Computed values

Compound	System	Theory	Remark	Result
amorphous HfO2 film surface with an areal OH density of 6.7/nm²	MoCl5 adsorbed on a full inhibitor layer of butanethiol (bound by BuSH + OH* → C4H9S* + H2O; 3.3 per nm²), 1.19 nm² cell, gas at 10 Pa	transition-state theory on rev-vdW-DF2//r2SCAN+rVV10	not checked against measurements; one patch of a glass that a learned potential made; with estimated vibrations	log₁₀ of the equilibrium fractional surface coverage of the undissociated molecule at 400 °C, reactions excluded -4.9
TiN (100), bare	MoCl5 adsorbed on a full inhibitor layer of butanal (bound by butanal → C4H7O* + ½ H2; 5.6 per nm²), 1.78 nm² cell, gas at 10 Pa	transition-state theory on rev-vdW-DF2//r2SCAN+rVV10	not checked against measurements; each molecule is taken to wait as the bound ion; the adsorbed precursor is ionized, so this holds only at about one per cell; with estimated vibrations	log₁₀ of the equilibrium fractional surface coverage of the undissociated molecule at 400 °C, reactions excluded -5.9
amorphous TiO2 film surface with an areal OH density of 4.1/nm²	tetraisopropoxohafnium adsorbed, 1.46 nm² cell, gas at 10 Pa	transition-state theory on rev-vdW-DF2//r2SCAN+rVV10	not checked against measurements; one patch of a glass that a learned potential made	log₁₀ of the equilibrium fractional surface coverage of the undissociated molecule at 250 °C, reactions excluded 0.0
amorphous Ta2O5 film surface with an areal OH density of 4.7/nm²	tricarbonyl(trimethylenemethane)ruthenium adsorbed on a full inhibitor layer of ethanol (bound by EtOH + OH* → C2H5O* + H2O; 4.7 per nm²), 1.27 nm² cell, gas at 10 Pa	transition-state theory on optB88-vdW//r2SCAN+rVV10	not checked against measurements; one patch of a glass that a learned potential made; the slab has a lower form; with estimated vibrations	log₁₀ of the equilibrium fractional surface coverage of the undissociated molecule at 250 °C, reactions excluded -8.0
methyl-terminated amorphous SiO2 with residual OH (2.8 Si-CH3 and 1.4 OH per nm²), a model of SiOCH	tetrakis(dimethylamido)hafnium adsorbed, 1.45 nm² cell, gas at 10 Pa	transition-state theory on optB88-vdW//r2SCAN+rVV10	not checked against measurements; one patch of a glass that a learned potential made; the slab may have a lower form	log₁₀ of the equilibrium fractional surface coverage of the undissociated molecule at 250 °C, reactions excluded -6.5
a-Si3N4 with an areal density of 4.3 per nm² for NH2 and 4.3 per nm² for NH	tris(cyclopentadienyl)lanthanum adsorbed, 1.16 nm² cell, gas at 10 Pa	transition-state theory on optB88-vdW//r2SCAN+rVV10	not checked against measurements; one patch of a glass that a learned potential made; the slab has a lower form	log₁₀ of the equilibrium fractional surface coverage of the undissociated molecule at 250 °C, reactions excluded 0.0
clean ruthenium (0001) surface	tetrakis(tert-butoxo)hafnium adsorbed on a full inhibitor layer of bis(dimethylamino)dimethylsilane (bound by SiMe2(NMe2)2 → SiC6H17N2* + ½ H2; 1.9 per nm²), 1.57 nm² cell, gas at 10 Pa	transition-state theory on r2SCAN+rVV10	not checked against measurements; with estimated vibrations	log₁₀ of the equilibrium fractional surface coverage of the undissociated molecule at 250 °C, reactions excluded -8.9
clean tungsten (110) surface	tetrakis(dimethylamido)hafnium adsorbed on a full inhibitor layer of methanesulfonic acid (bound by MeSO3H → CH3SO3* + ½ H2; 6.1 per nm²), less one molecule per cell,, 1.48 nm² cell, gas at 10 Pa	transition-state theory on rev-vdW-DF2//r2SCAN+rVV10	not checked against measurements; its electronic state is in doubt; with estimated vibrations	log₁₀ of the equilibrium fractional surface coverage of the undissociated molecule at 250 °C, reactions excluded -9.8
clean copper (111) surface	RuO4 adsorbed on a full inhibitor layer of diethyl sulfide (bound by Et2S → C4H9S* + ½ H2; 2.7 per nm²), less one molecule per cell,, 1.48 nm² cell, gas at 10 Pa	transition-state theory on optB88-vdW//r2SCAN+rVV10	not checked against measurements; with estimated vibrations	log₁₀ of the equilibrium fractional surface coverage of the undissociated molecule at 250 °C, reactions excluded 0.0
clean molybdenum (110) surface	diethylzinc adsorbed, 1.12 nm² cell, gas at 10 Pa	transition-state theory on optB88-vdW//r2SCAN+rVV10	not checked against measurements	log₁₀ of the equilibrium fractional surface coverage of the undissociated molecule at 250 °C, reactions excluded 0.0
m-ZrO2(-111) hydroxylated with 4.5 bridging OH nm⁻²	MoO2Cl2 adsorbed on a full inhibitor layer of acetic acid (bound by AcOH + OH* → C2H3O2* + H2O; 4.5 per nm²), 1.33 nm² cell, gas at 10 Pa	transition-state theory on ωB97M-V//r2SCAN+rVV10	not checked against measurements; with estimated vibrations	log₁₀ of the equilibrium fractional surface coverage of the undissociated molecule at 400 °C, reactions excluded -0.2
amorphous Al2O3 film surface with an areal OH density of 7.2/nm²	bis(ethylbenzene)molybdenum adsorbed on a full inhibitor layer of acetic acid (bound by AcOH + OH* → C2H3O2* + H2O; 5.4 per nm²), 1.11 nm² cell, gas at 10 Pa	transition-state theory on optB88-vdW//r2SCAN+rVV10	not checked against measurements; one patch of a glass that a learned potential made; the reference layer relaxed to a lower form; the slab has a lower form; with estimated vibrations	log₁₀ of the equilibrium fractional surface coverage of the undissociated molecule at 250 °C, reactions excluded -5.7